According to DFT (PBEsol), the (110) surface of La2Rh2Ga (space group Cmce) (10.1 Å film) has a work function of 3.16 eV. At the DFT-LDA level, a film, in (100) orientation, of Ti2Al3 (film thickness ~8 Å, {110}-oriented with respect to the parent cubic axes, Si in place of the outermost Al) shows a density of electronic states g(E) within roughly 0.2 eV on either side of the Fermi level of 0.877 states/eV per atom.